DFT results

wurtzite gallium monophosphide, at a pressure of 1.5 GPa by revTPSS (remark: doubtful: it includes the strain energy of another functional's geometry) -> enthalpy difference with respect to the P63/mmc structure -479.9 meV per atom